DFT results

- Hf0.5Zr0.5O2:(Y,P) in the polar Pca2₁ phase, on 6.25% and 6.25% of cation sites respectively, stress-free, one quasi-random Hf14Zr14Y2P2O64 cell: r2SCAN+rVV10 volume per cation site 33.99 Å3, ⟨δ_polar⟩ of the anions from fluorite sites 0.247 Å